rutile titanium dioxide, Mg atom occupying a Ti lattice site by DFT-r2SCAN => d_min(Mg–O), q = 0 1.92 Å, Mg dopant offset from the lattice site at q = 0 0.22 Å